Calculated properties

When monoclinic VS<sub>4</sub>(11-1) covered by tetragonal CsN<sub>3</sub>(110) is calculated with r2SCAN+rVV10 with HSE06 band edges, the valence offset (film less substrate) is 0.580 eV and the conduction offset (film less substrate) is 4.42 eV.

We ran r2SCAN+rVV10 with HSE06 band edges on Cmc21 Ca3Ti2O7(100) on Fm-3m MgS(100) and found that its valence offset (film less substrate) is -1.98 eV and its conduction offset (film less substrate) is -1.78 eV.

We ran r2SCAN+rVV10 with HSE06 band edges on cubic Ge(110) covered by orthorhombic RuP<sub>2</sub>(101), coincidence cell 2 and found that its valence offset (film less substrate) is -0.440 eV and its conduction offset (film less substrate) is -0.0646 eV.

When cubic Si(100) covered by orthorhombic SrCaSi(001), coincidence cell 2 is calculated with r2SCAN+rVV10 with HSE06 band edges, the valence offset (film less substrate) is 0.381 eV and the conduction offset (film less substrate) is 0.107 eV.

We ran r2SCAN+rVV10 with HSE06 band edges on hexagonal BeO(11-20) covered by trigonal SiO<sub>2</sub>(01-11) and found that its valence offset (film less substrate) is 0.832 eV and its conduction offset (film less substrate) is -0.898 eV.

When R-3 YI3(0001) on P-3m1 HfSe2(0001) is calculated with r2SCAN+rVV10 with HSE06 band edges, the valence offset (film less substrate) is -0.881 eV and the conduction offset (film less substrate) is 1.50 eV.

When orthorhombic Ta<sub>3</sub>N<sub>5</sub>(001) covered by tetragonal CsAuCl<sub>3</sub>(112) is calculated with r2SCAN+rVV10 with HSE06 band edges, the valence offset (film less substrate) is 0.216 eV and the conduction offset (film less substrate) is -1.18 eV.

When cubic GeTe(100) covered by rhombohedral KDyS<sub>2</sub>(10-14) is calculated with r2SCAN+rVV10 with HSE06 band edges (remark: 4f levels left out), the valence offset (film less substrate) is -2.29 eV and the conduction offset (film less substrate) is 0.593 eV.

We ran r2SCAN+rVV10 with HSE06 band edges on tetragonal Pr<sub>2</sub>O<sub>2</sub>Te(102) covered by trigonal MgI<sub>2</sub>(01-11) (remark: 4f levels left out) and found that its valence offset (film less substrate) is -2.69 eV and its conduction offset (film less substrate) is -0.803 eV.

When hexagonal Al<sub>5</sub>C<sub>3</sub>N(0001) covered by cubic CaO(100) is calculated with r2SCAN+rVV10 with HSE06 band edges, the valence offset (film less substrate) is -2.13 eV and the conduction offset (film less substrate) is 0.879 eV.

We ran r2SCAN+rVV10 with HSE06 band edges on cubic AgCl(100) covered by hexagonal SrP(10-10) and found that its valence offset (film less substrate) is 2.19 eV and its conduction offset (film less substrate) is 0.968 eV.

We ran r2SCAN+rVV10 with HSE06 band edges on cubic BaSnO<sub>3</sub>(110) covered by cubic Cu<sub>3</sub>NbSe<sub>4</sub>(110), coincidence cell 2 and found that its valence offset (film less substrate) is 2.54 eV and its conduction offset (film less substrate) is 2.10 eV.